Calculated properties

Formula	Space group	Method	Result
EuHP4O12	P-1	DFT (r2SCAN)	shortest H–O distance 1.00 Å; shortest P–O distance 1.47 Å; shortest Eu–O distance 2.32 Å
La<sub>6</sub>AgSe<sub>5</sub>	C2/m, #12	r²SCAN+rVV10	shortest La–Se distance 3.01 Å; shortest Ag–La distance 3.10 Å